Task: estimate the rev-vdW-DF2 result for the (11-20) surface of HfZr2TiN4 (space group P3m1) (7.7 Å film).
Answer: computed energy band gap 0.00 eV

Q: What does HSE12 give for a (110) thin film of Ba₂Zn (thickness ~12 Å, Hf replacing the outermost Ba atoms)?
A: The computed energy band gap is 0.00 eV.

Q: What does HISS give for the (110) facet of Rh₄CuAl₅ (space group P4/mmm) (8.4 Å thick)?
A: The computed energy band gap is 0.00 eV.

Task: estimate the HSEsol+SOC result for the (100) facet of TaPt₂Ni (space group Pmmn) (4.4 Å thick).
Answer: computed energy band gap 0.00 eV